{"compound": "RhIrBa2Sb2F2", "space_group": "P-4m2", "method": "PET-MAD-S 1.6 (machine-learned potential)", "cell volume per atom [Å^3/atom]": 22.8}
{"compound": "NbTaCr2C4", "space_group": "Cmmm", "method": "optPBE-vdW", "remark": "doubtful: it includes the strain energy of another functional's geometry", "configurational energy (P2/m ordering taken as zero) [meV per atom]": 32.60}
{"compound": "LaCu2O4", "space_group": "I41/a", "method": "vdW-DF-cx+U", "computed energy gap [eV]": 0.00}
{"compound": "Rb3AsS4", "space_group": "I-43m", "method": "DFT (PBEsol)", "electron band mass [m0]": 0.80}